Task: estimate the r2SCAN+rVV10 shifted to the HSE06 gap result for ordered In0.75Al0.25Sb (P-43m).
Answer: long-wavelength refractive index 3.54, high-frequency dielectric constant 12.5, RI at 589 nm 5.03, E_onset (direct absorption, α = 1/μm) 0.92 eV, theoretical onset–gap separation (E_onset − E_gap) 0.07 eV and E_onset (direct absorption, α = 10/μm) 1.99 eV

Task: estimate the r2SCAN shifted to the HSE06 gap result for Ca3GeO (Pnma).
Answer: long-wavelength refractive index 3.46, high-frequency dielectric constant 12.0, RI at 589 nm 3.39, birefringence in the long-wavelength limit 0.016, birefringence at 589 nm 0.033 and E_onset (direct absorption, α = 1/μm) 0.70 eV